gas-phase reaction GaMe2Et → GaHMe2 + C2H4 by transition-state theory on CCSD(T)//PBE0-D3(BJ) (remark: not checked against measurements) → log10(k∞/s⁻¹) at 200 °C -4.5, log10(k∞/s⁻¹) at 300 °C -1.5, log10(k∞/s⁻¹) at 400 °C 0.6
gas-phase reaction GaCl2(NEt2) → GaHCl2 + EtN=CHMe by transition-state theory on ωB97M(2)//PBE0-D3(BJ) (remark: not checked against measurements) → log10(k∞/s⁻¹) at 200 °C -5.2, log10(k∞/s⁻¹) at 300 °C -2.0, log10(k∞/s⁻¹) at 400 °C 0.3
gas-phase reaction Sn(NEtMe)2 → SnH(NEtMe) + MeN=CHMe by transition-state theory on ωB97M-V//PBE0-D3(BJ) (remark: not checked against measurements) → log10(k∞/s⁻¹) at 200 °C -1.3, log10(k∞/s⁻¹) at 300 °C 1.4, log10(k∞/s⁻¹) at 400 °C 3.2
gas-phase reaction BiH2Cl → BiH + HCl by transition-state theory on ωB97M-V (remark: not checked against measurements; the products need a change of spin) → log10(k∞/s⁻¹) at 200 °C -2.4, log10(k∞/s⁻¹) at 300 °C 0.4, log10(k∞/s⁻¹) at 400 °C 2.4
gas-phase reaction TeH(SH) → Te + H2S by transition-state theory on ωB97M-V//PBE0-D3(BJ) (remark: not checked against measurements; the products need a change of spin) → log10(k∞/s⁻¹) at 200 °C -2.8, log10(k∞/s⁻¹) at 300 °C 0.0, log10(k∞/s⁻¹) at 400 °C 1.9
gas-phase reaction GeH3(OSiMe3) → GeH2 + SiMe3(OH) by transition-state theory on r2SCAN-D4//PBE0-D3(BJ) (remark: not checked against measurements) → log10(k∞/s⁻¹) at 200 °C -12.2, log10(k∞/s⁻¹) at 300 °C -7.8, log10(k∞/s⁻¹) at 400 °C -4.6
gas-phase reaction CrO2Et2 → CrO2HEt + C2H4 by transition-state theory on CCSD(T)//ωB97M-V (remark: not checked against measurements) → log10(k∞/s⁻¹) at 200 °C -0.9, log10(k∞/s⁻¹) at 300 °C 1.6, log10(k∞/s⁻¹) at 400 °C 3.4
gas-phase reaction Si(OMe)3(StBu) → Si(OMe)3(SH) + Me2C=CH2 by transition-state theory on ωB97M(2)//PBE0-D3(BJ) (remark: not checked against measurements) → log10(k∞/s⁻¹) at 200 °C -10.0, log10(k∞/s⁻¹) at 300 °C -5.8, log10(k∞/s⁻¹) at 400 °C -2.8
gas-phase reaction MoEt5 → MoHEt4 + C2H4 by transition-state theory on ωB97M(2)//PBE0-D3(BJ) (remark: not checked against measurements) → log10(k∞/s⁻¹) at 200 °C 2.3, log10(k∞/s⁻¹) at 300 °C 4.2, log10(k∞/s⁻¹) at 400 °C 5.6
the gas-phase reaction ZnMe(NiPr2) → ZnHMe + iPrN=CMe2 by transition-state theory on r2SCAN-D4//PBE0-D3(BJ) (remark: not checked against measurements) → log10(k∞/s⁻¹) at 200 °C -3.8, log10(k∞/s⁻¹) at 300 °C -0.8, log10(k∞/s⁻¹) at 400 °C 1.3
the gas-phase reaction Cd(OiPr)2 → Cd(OH)(OiPr) + propene by transition-state theory on ωB97M-V//PBE0-D3(BJ) (remark: not checked against measurements) → log10(k∞/s⁻¹) at 200 °C -13.8, log10(k∞/s⁻¹) at 300 °C -8.9, log10(k∞/s⁻¹) at 400 °C -5.4
the gas-phase reaction Si(iPr)(OMe)3 → SiH(OMe)3 + propene by transition-state theory on r2SCAN-D4//PBE0-D3(BJ) (remark: not checked against measurements) → log10(k∞/s⁻¹) at 200 °C -23.8, log10(k∞/s⁻¹) at 300 °C -17.4, log10(k∞/s⁻¹) at 400 °C -12.9
gas-phase reaction TaF4(OiPr) → TaHF4 + Me2CO by transition-state theory on ωB97M-V (remark: not checked against measurements; the saddle lies below the separated products) → log10(k∞/s⁻¹) at 200 °C -5.4, log10(k∞/s⁻¹) at 300 °C -2.3, log10(k∞/s⁻¹) at 400 °C -0.1
gas-phase reaction Ag(NEt2) → AgH + EtN=CHMe by transition-state theory on ωB97M(2)//PBE0-D3(BJ) (remark: not checked against measurements) → log10(k∞/s⁻¹) at 200 °C -3.1, log10(k∞/s⁻¹) at 300 °C -0.2, log10(k∞/s⁻¹) at 400 °C 1.9
gas-phase reaction Sc(OiPr)3 → Sc(OH)(OiPr)2 + propene by transition-state theory on ωB97M-V//PBE0-D3(BJ) (remark: not checked against measurements) → log10(k∞/s⁻¹) at 200 °C -17.5, log10(k∞/s⁻¹) at 300 °C -12.1, log10(k∞/s⁻¹) at 400 °C -8.4
the gas-phase reaction SiH2Me2 → SiHMe + CH4 by transition-state theory on PBE0-D3(BJ) (remark: not checked against measurements) → log10(k∞/s⁻¹) at 200 °C -19.0, log10(k∞/s⁻¹) at 300 °C -13.2, log10(k∞/s⁻¹) at 400 °C -9.1
gas-phase reaction Ga(NEt2) → GaH + EtN=CHMe by transition-state theory on ωB97M(2)//PBE0-D3(BJ) (remark: not checked against measurements; the saddle lies below the separated products) → log10(k∞/s⁻¹) at 200 °C -1.2, log10(k∞/s⁻¹) at 300 °C 1.4, log10(k∞/s⁻¹) at 400 °C 3.3
the gas-phase reaction InH2(iPr) → InH3 + propene by transition-state theory on ωB97M-V//PBE0-D3(BJ) (remark: not checked against measurements) → log10(k∞/s⁻¹) at 200 °C -3.6, log10(k∞/s⁻¹) at 300 °C -0.7, log10(k∞/s⁻¹) at 400 °C 1.4
gas-phase reaction BH2(OEt) → BH2(OH) + C2H4 by transition-state theory on r2SCAN-D4//PBE0-D3(BJ) (remark: not checked against measurements) → log10(k∞/s⁻¹) at 200 °C -13.1, log10(k∞/s⁻¹) at 300 °C -8.4, log10(k∞/s⁻¹) at 400 °C -5.1
gas-phase reaction CuEt → CuH + C2H4 by transition-state theory on CCSD(T)//PBE0-D3(BJ) (remark: not checked against measurements) → log10(k∞/s⁻¹) at 200 °C -5.5, log10(k∞/s⁻¹) at 300 °C -2.3, log10(k∞/s⁻¹) at 400 °C 0.0
gas-phase reaction Si(NMe2)3(NiPr2) → Si(NHiPr)(NMe2)3 + propene by transition-state theory on CCSD(T)//PBE0-D3(BJ) (remark: not checked against measurements) → log10(k∞/s⁻¹) at 200 °C -19.5, log10(k∞/s⁻¹) at 300 °C -13.8, log10(k∞/s⁻¹) at 400 °C -9.8
gas-phase reaction InH2(NMe2) → InH + HNMe2 by transition-state theory on CCSD(T)//PBE0-D3(BJ) (remark: not checked against measurements) → log10(k∞/s⁻¹) at 200 °C -7.4, log10(k∞/s⁻¹) at 300 °C -3.7, log10(k∞/s⁻¹) at 400 °C -1.1
gas-phase reaction S(OiPr)2 → SH(OiPr) + Me2CO by transition-state theory on ωB97M-V//PBE0-D3(BJ) (remark: not checked against measurements) → log10(k∞/s⁻¹) at 200 °C -11.9, log10(k∞/s⁻¹) at 300 °C -7.4, log10(k∞/s⁻¹) at 400 °C -4.2
gas-phase reaction BMe2(OEt) → BHMe2 + MeCHO by transition-state theory on ωB97M(2)//PBE0-D3(BJ) (remark: not checked against measurements) → log10(k∞/s⁻¹) at 200 °C -11.4, log10(k∞/s⁻¹) at 300 °C -7.0, log10(k∞/s⁻¹) at 400 °C -3.9
gas-phase reaction SnH3Cl → SnH2 + HCl by transition-state theory on PBE0-D3(BJ) (remark: not checked against measurements) → log10(k∞/s⁻¹) at 200 °C -7.0, log10(k∞/s⁻¹) at 300 °C -3.3, log10(k∞/s⁻¹) at 400 °C -0.7
the gas-phase reaction Ge(nPr)Cl3 → GeHCl3 + propene by transition-state theory on ωB97M(2)//PBE0-D3(BJ) (remark: not checked against measurements) → log10(k∞/s⁻¹) at 200 °C -24.4, log10(k∞/s⁻¹) at 300 °C -17.7, log10(k∞/s⁻¹) at 400 °C -13.1
gas-phase reaction W(NEt2)5 → WH(NEt2)4 + EtN=CHMe by transition-state theory on PBE0-D3(BJ) (remark: not checked against measurements) → log10(k∞/s⁻¹) at 200 °C -4.6, log10(k∞/s⁻¹) at 300 °C -1.4, log10(k∞/s⁻¹) at 400 °C 0.8
the gas-phase reaction AlH2(NHtBu) → AlH + tBuNH2 by transition-state theory on CCSD(T)//PBE0-D3(BJ) (remark: not checked against measurements) → log10(k∞/s⁻¹) at 200 °C -17.3, log10(k∞/s⁻¹) at 300 °C -11.9, log10(k∞/s⁻¹) at 400 °C -8.2
gas-phase reaction Mo(OEt)5 → Mo(OH)(OEt)4 + C2H4 by transition-state theory on PBE0-D3(BJ) (remark: not checked against measurements) → log10(k∞/s⁻¹) at 200 °C -13.1, log10(k∞/s⁻¹) at 300 °C -8.4, log10(k∞/s⁻¹) at 400 °C -5.2
gas-phase reaction SiH3Me → SiH2 + CH4 by transition-state theory on ωB97M(2)//PBE0-D3(BJ) (remark: not checked against measurements) → log10(k∞/s⁻¹) at 200 °C -20.1, log10(k∞/s⁻¹) at 300 °C -14.1, log10(k∞/s⁻¹) at 400 °C -10.0
gas-phase reaction SiF3(NiPr2) → SiHF3 + iPrN=CMe2 by transition-state theory on ωB97M(2)//PBE0-D3(BJ) (remark: not checked against measurements) → log10(k∞/s⁻¹) at 200 °C -18.2, log10(k∞/s⁻¹) at 300 °C -12.7, log10(k∞/s⁻¹) at 400 °C -8.9
gas-phase reaction Te(NiPr2)2 → TeH(NiPr2) + iPrN=CMe2 by transition-state theory on ωB97M(2)//PBE0-D3(BJ) (remark: not checked against measurements) → log10(k∞/s⁻¹) at 200 °C -7.9, log10(k∞/s⁻¹) at 300 °C -4.2, log10(k∞/s⁻¹) at 400 °C -1.5